First-principles data

## organosilicate glass (SiCOH) with CH3/Si = 1/3 (Si30C10O55H30 model), reaction Si-O + HF → Si-F + H-O of one molecule with one Si-O bond, saddle-point geometry for one typical bond, originally r(Si–O) = 1.6 Å, θ(Si–O–Si) = 164°, CN(attacked Si) = 4 O, CN(leaving O) = 2 Si
r2SCAN+rVV10 results
remark: the glass is a bond-switching model; the highest of 2 saddles; a higher saddle may lie on the way
Bader charge of the attacked Si: 3.28 e
Bader charge of the leaving O: -1.57 e
Bader charge of the molecule's F: -0.81 e
Bader charge of the transferred H: 0.68 e

## polar orthorhombic (Pca21) Hf0.5Zr0.5O2 with Gd on 6.25% of the cation sites and compensating vacancies on 1.56% of the O sites, (111) film at -2% biaxial strain, one quasi-random Hf15Zr15Gd2O63 cell, uniform polarization reversal with the polar and spacer layers swapping roles
r2SCAN results
remark: not checked against measurements
switching barrier: 43.8 meV per formula unit
energy of the reversed state relative to the start, with the dopants left in place: 20.8 meV per formula unit
spontaneous polarization (half the charge switched along c): 50.6 μC/cm²

## gas-phase dissociative ionization e⁻ + SeH(OEt) → Se(OEt) + H⁺ + 2 e⁻
ωB97M-V//ωB97X-D3(BJ) results
remark: not checked against measurements
thermochemical threshold energy at 0 K: 16.38 eV

## pristine Mo(110), reaction MoCl5 → MoCl4* + Cl* at a full inhibitor layer of trimethoxy(propyl)silane (bound by Si(nPr)(OMe)3 → SiC5H13O2* + CH2O* + ½ H2; 2.0 per nm²), 1.54 nm² slab cell, gas phase at 10 Pa
transition-state theory on optB88-vdW//r2SCAN+rVV10 results
remark: not checked against measurements; an upper limit; the adsorbed precursor is ionized, so this holds only at about one per cell; the inhibitors move aside, over an unknown barrier; with estimated vibrations
log10 of the net rate per site in s⁻¹, ignoring competing reactions (250 °C): 4.1
log10 of the net rate per site in s⁻¹, ignoring competing reactions (400 °C): 4.1
log10 of the net rate per site in s⁻¹, ignoring competing reactions (550 °C): 4.0

## an O vacancy near the interface of amorphous SiO2 on amorphous InGaZnO4 (model 2), 1.7 Å into the amorphous SiO2 from interface 1, at a site bonded to 2 Si
HSE06 results
remark: one site in one model
net spin moment (charge state 0): 0.00 μB
shortest distance across the vacancy, Si-Si (charge state 0): 2.52 Å

## CuAl2 (copper dialuminide) (#140), free-standing 0.57 nm thick (110) film, 5-layer slab, Al-terminated on both sides, outermost Al–Al interlayer spacing 1.35 Å before relaxation, ordered Cl adlayer on the top surface at 4.9 atoms/nm²
r2SCAN results
height of Cl above the film's highest atom: 1.81 Å
shortest distance from adsorbed Cl to Al: 2.34 Å

## gaseous PtCp(OH), name: (cyclopentadienyl)(hydroxo)platinum
binary-encounter-Bethe (BEB) theory on Hartree-Fock orbitals with an ωB97M-V threshold results
remark: not checked against measurements; Hartree-Fock's electronic state may differ from DFT's
total electron-impact ionization cross section at 10 eV: 0.362 Å²
total electron-impact ionization cross section at 12 eV: 1.11 Å²
total electron-impact ionization cross section at 15 eV: 2.84 Å²
total electron-impact ionization cross section at 20 eV: 6.42 Å²
total electron-impact ionization cross section at 30 eV: 11.9 Å²
total electron-impact ionization cross section at 50 eV: 16.7 Å²

## amorphous In-Ga oxide (In:Ga = 1:2), In atom (neighbours O at 2.05, 2.12, 2.13, 2.13 and 2.32 Å; nearest metal In at 3.35 Å; 3.89 Å from the defect) at an O vacancy holding one H (charge 0; as H on metal; the missing O was bonded to 3 In and 1 Ga; nearest metals Ga at 1.8 Å, In at 2.2 Å, In at 2.4 Å, In at 2.8 Å and Ga at 3.0 Å)
HSE06 on r2SCAN geometries results
remark: not checked against measurements; a learned potential made the glass; this method's Ga and In couplings were 30 to 70% too small in two measured radicals; the isotropic part lacks core polarization; this form is never the stable one in HSE06
isotropic ¹¹⁵In hyperfine coupling: 69.5 MHz
principal ¹¹⁵In hyperfine value (smallest in size): 67.4 MHz
principal ¹¹⁵In hyperfine value (middle in size): 67.5 MHz
principal ¹¹⁵In hyperfine value (largest in size): 73.7 MHz

## m-ZrO2 (011) slab in vacuum (P21/c, 8 cation layers), adsorbate density 1 NH3/38 Å² on each face
r2SCAN on r2SCAN+rVV10 geometries results
remark: not checked against measurements
surface energy (mean of both faces, relative to the crystal and free NH3 at 0 K): 0.94 J/m²
energy relative to the bulk monoclinic (P21/c) phase and free NH3 at 0 K: 278.0 meV per cation
energy change from the bare film (per NH3 taken up, negative if favorable): -1.538 eV

## rutile tin(IV) oxide, copper replacing tin, most stable configuration of each charge state
DD-r2SCAN results
remark: the spin is unsure; not checked against measurements
relaxation volume (charge 0): -4.2 Å³

## gaseous IrOBr2, name: dibromooxoiridium
ωB97M-V//ωB97X-D3(BJ) results
ground-state spin multiplicity: 2

## t-Hf0.5Zr0.5O2 (112) slab in vacuum (P42/nmc, 8 cation layers), indices defined for lattice constants 3.6, 3.6, 5.2 Å, hafnium and zirconium occupying alternate planes, double-sided adsorption with 3 HCl per side in a 37 Å² cell
r2SCAN+rVV10 results
remark: not checked against measurements; it may have no barrier to the lower form; only metastable
mean bond length in cation layer 1 (counted from the surface, mean of both faces): 2.253 Å
mean bond length in cation layer 2 (counted from the surface, mean of both faces): 2.130 Å
mean bond length in cation layer 3 (counted from the surface, mean of both faces): 2.181 Å
mean bond length in cation layer 4 (counted from the surface, mean of both faces): 2.146 Å

## product adduct of the vapor-phase abstraction step TiBr4 + SiH3 → TiBr3 + SiH3Br, multiplicity = 2
r2SCAN-D4//ωB97X-D3(BJ) results
remark: not checked against measurements
enthalpy at 298 K relative to the separated reactants: -76.0 kJ/mol

## Sb_Ir in IrSi(011) (Si-terminated, site depth 0.6 Å), b < a < c setting, Sb relaxes off-site
rev-vdW-DF2 results
remark: this method missed its lab check on pure metals; metastable, as the impurity lies lower away from the site; reference state: a whole plane shifted sideways, so it may depend on the slab's size; reference state: metastable, as a structure with a displaced host atom lies lower
segregation energy (from the like site 3.5 Å deep, negative if this site is favored): -2.39 eV

## amorphous InGaZnO4 generated with a cooling rate of 270 K/ps, O atom (bonded to 1 In and 3 Zn; 3.61 Å from the defect) at an O vacancy (charge +2; the missing O was bonded to 1 In and 2 Zn; nearest metals Zn at 1.9 Å, Zn at 2.3 Å, In at 2.4 Å, Zn at 3.3 Å and In at 3.3 Å)
HSE06 on r2SCAN geometries results
remark: such values missed their lab check; a learned potential made the glass
quadrupole coupling C_Q of ¹⁷O: 2.12 MHz

## amorphous TiO2 surface with an OH density of 4.1 nm⁻², reaction O-[C4H12NSi]* + MoCl5 → O-MoCl4* + [C4H12NSi]Cl* at a full inhibitor layer of bis(dimethylamino)dimethylsilane (bound by SiMe2(NMe2)2 + H* → SiC4H12N* + C2H7N; 2.0 per nm²), lateral cell area: 1.46 nm²
r2SCAN+rVV10 results
remark: one patch of a glass that a learned potential made
reacting Si-Cl distance at the transition state: 2.34 Å
reacting Mo-O distance at the transition state: 1.91 Å
reacting Si-O distance at the transition state: 1.89 Å
reacting Mo-Cl distance at the transition state: 2.48 Å